Computed values

compound	symmetry	system	functional	mean atomic volume [Å3/atom]
ScNaTe2	P-42_1m	-	r2SCAN	29
MgAg2Sn	P4/mmm	-	PBEsol	19
LaSe2Cl2	C2/m	-	r²SCAN+D3(BJ)	30
ScRhPdCu	Pmmm	-	r2SCAN	15
LaYPtPd	F-43m	-	SCAN	23
ordered In0.5Al0.5As0.5P0.5	P222_1	-	r2SCAN	24
ScPbIO6	P312	-	HSE06	15
SrCaAuSb	F-43m	-	BEEF-vdW	30
BaSrO2	P4/mmm	-	PBEsol	19
ordered Ge0.4Si0.6	R3m	-	GFN1-xTB (tight binding)	23
ordered Cs0.5K0.5Br	R-3m	under 2 GPa	r²SCAN+SOC	38
ordered Mg0.75Zn0.25Te	I-42m	-	PET-MAD-S 1.6+D3(BJ) (machine-learned potential)	32